First-principles data

With LDA, we obtain for Cd3HgS2Te2 (#160) a formation energy of -0.40 eV per atom.

Calculations on ZrTiGe (P4/nmm) with vdW-DF2 yield a DOS within ~0.4 eV of EF of 0.912 states/eV per atom.

With WC, we obtain for Zr4InGeN2 (#187) a theoretical band gap Eg of 0.00 eV.

With revTPSS, we obtain for CsRb2KH4 (P4/mmm) (-1.5% biaxial strain in the (001) plane) an energy difference ΔE with respect to the unstrained lattice of 1.308 meV/atom and a mean in-plane stress σ∥ (positive = tensile) of -0.476 GPa.

Calculations on CsMg4PAs2 (#123) (under 1.5 GPa pressure) with r2SCAN+D3(BJ) yield a lowest zone-center optical phonon frequency (negative if imaginary) of 56.34 1/cm, an orientationally averaged electronic relative permittivity εr,∞ of 6.436 and a long-wavelength refractive index n∞ averaged over polarisation directions of 2.537.

With SG4, we obtain for GaAl5N5P (R3) a V/N of 11.9 Å3/atom.

With HSE06, we obtain for CdRhNiSn (#216) a V/N of 15.7 Å3/atom.

Calculations on Al2B (P-3m1) with PBEsol yield a DOS within ~0.2 eV of EF of 0.266 states/eV per atom, a Drude ħω_p (rms average over x, y and z) of 9.239 eV, an intraband plasma energy for polarisation parallel to the basal plane of 9.509 eV, a free-carrier plasma energy in the c direction of 8.671 eV, a ρ0λ averaged over transport directions of 7.493 10⁻¹⁶ Ω m² and a ρλ figure of merit for basal-plane transport of 7.136 10⁻¹⁶ Ω m².